First-principles data

PBEsol ΔSCF on r2SCAN+rVV10 geometries gives an N atom (in N2O; bonded to N and O) of reacted N2O (turned into CH3N2O (with CH3 from the slab, on Si)) on (101) surface of α-cristobalite SiO2 with Si-CH3 groups at a coverage of 4.9 nm⁻² (adsorption density 0.61 nm⁻²) (remark: not checked against measurements; other products may be lower; less sure, as electrons probably drifted into a level that the hole pulls down) a core-level N 1s binding-energy shift (relative to N bonded to N and O in gaseous N2O) of -5.41 eV.